Computed values

DFT (PBEsol) run on Zn6S3Se2Te in R3m (remark: doubtful: the gap is so narrow that the bands may be inverted) finished: CBM effective mass = 0.11 m0
LDA+U run on ordered CuGa0.5Al0.5TeSe in C2 finished: CBM effective mass = 0.08 m0